First-principles data

We ran r2SCAN on tetragonal AgLaNiSi$_{2}$(100) [P4/nmm] (t$_{film}$ = 4.2 Å) and found that its work function is 2.99 eV.

When orthorhombic AlTi3O(110) surface [Cmcm] (t_film = 8.7 Å) is calculated with SevenNet-l3i5 (machine-learned potential), the surface energy γ is 1.46 J m-2.

When monoclinic BiCa$_{2}$MnO$_{6}$(010) [C2/m] (t$_{film}$ = 8.3 Å) is calculated with PBEsol+DMFT (remark: not the ground state), the largest paramagnetic-state d-shell local moment at long times is 3.017 μ_B and the highest instantaneous on-site magnetic moment of the d electrons is 3.192 μ_B.

When tetragonal CoNiPt$_{2}$ [P4/mmm] is calculated with PBEsol, the lattice parameter a is 2.677 Å, the unit-cell edge length c is 3.599 Å, the density ρ is 16.34 g/cm^3, the mean nearest-neighbour distance is 2.612 Å, the average distance between Co and its 12 nearest neighbours is 2.634 Å and the average distance between Ni and its 12 nearest neighbours is 2.634 Å.

We ran r2SCAN on trigonal Al$_{4}$CN$_{3}$Zr$_{8}$ [P-3m1] and found that its DOS within ~0.4 eV of E$_{F}$ is 0.360 states/eV per atom.

When trigonal CTa$_{2}$(10-10) [P-31m] (t$_{film}$ = 7.8 Å) is calculated with r2SCAN, the work function is 3.47 eV.

We ran PBEsol on a neutral Au-on-Ag antisite (AuAg) in orthorhombic AgAu$_{4}$Pt [Cmmm] (36-atom cell, chemical potentials of the pure elements) and found that its ΔE$_{f}$ is 0.14 eV.

We ran PBEsol on Ir-site Co (CoIr) in cubic Cu$_{4}$HfIr [F-43m] (sublattice concentration 1/4) and found that its substitutional energy is 1.21 eV.